DFT results

Within r²SCAN+rVV10, a loss peak (mostly the Ge-H stretch of GeH bonded to three Ge) in the infrared difference spectrum (after less before, reacting groups only, field normal to the surface, 20 cm-1 line width) of the step Si2H6(g) → Si2H5* + H* (at two bonded surface atoms (bare Ge and bare Ge)) on otherwise H-covered Ge(110) (1.4 nm² cell) (remark: the product may have lower forms) is found to have a harmonic normal-mode frequency of 2021 cm⁻¹.